Calculated properties

Sc3ZnO (space group #176), F(O), 1 in 6 by PBEsol -> density of states within about 0.4 eV of the Fermi energy 0.918 states/eV per atom
Pd6AuSn12 (space group #148), neutral V(Pd), 38-atom cell by MS-PBEl -> density of states within about 0.4 eV of the Fermi energy 0.463 states/eV per atom
Ni2Zn3Sn2 (space group P63/mmc) by LDA -> density of states within about 0.4 eV of the Fermi energy 0.287 states/eV per atom
TiHf4NbC6 (space group #156), O(C) (site 1 of 6), 1 in 24 by r2SCAN-L -> density of states within about 0.4 eV of the Fermi energy 0.199 states/eV per atom
IrAl3 (space group #194), Co(Al) (11-fold site), 16.7% Co by r2SCAN-L -> density of states within about 0.4 eV of the Fermi energy 0.519 states/eV per atom
LaCuIn (space group #157), Pb(In), 1 in 9 by r2SCAN+SOC -> density of states within about 0.4 eV of the Fermi energy 0.595 states/eV per atom
ZrTi4Se10 (space group #164), neutral Se(i), 45-atom cell by r2SCAN+D3(BJ) -> density of states within about 0.4 eV of the Fermi energy 0.284 states/eV per atom
LaAg6Al2 (space group P4/mmm) by SCAN -> density of states within about 0.4 eV of the Fermi energy 0.403 states/eV per atom